First-principles data

| Formula | Case | Functional | Remark | Initial-state Zn 1s binding-energy shift (relative to its element's mean in the defect-free film) [eV] | Initial-state Zn 1s binding-energy shift (relative to the same atom without the defect) [eV] |
|---|---|---|---|---|---|
| amorphous oxide of In and Zn in the atomic ratio 1:2 | Zn atom (bonded to 4 O; 3.30 Å from the defect) at an O vacancy holding two H (charge +2; as one H on metal and a hydroxyl; the missing O was bonded to 1 In and 3 Zn; nearest metals Zn at 1.7 Å, In at 1.9 Å, Zn at 2.2 Å, Zn at 2.7 Å and In at 3.3 Å) | r2SCAN | not checked against measurements; a learned potential made the glass; without the cell's charged background, about 0.2 eV higher per unit of positive charge; with the core hole its sign may differ | -0.10 | 0.23 |
| amorphous oxide of In and Zn in the atomic ratio 1:5 | Zn atom (bonded to 4 O; 2.83 Å from the defect) at interstitial H (charge +1; as a hydroxyl; nearest metals Zn at 2.4 Å, Zn at 2.4 Å, Zn at 2.5 Å, Zn at 2.8 Å and Zn at 2.8 Å) | r2SCAN | not checked against measurements; a learned potential made the glass; without the cell's charged background, about 0.2 eV higher per unit of positive charge; with the core hole its sign may differ | -0.05 | 0.06 |